Calculated properties

Crystal  Space group  Method  Formation energy per atom [eV atom⁻¹]
Y<sub>3</sub>Si<sub>5</sub>N<sub>9</sub>O  Pbcm, No. 57  PBEsol  -1.7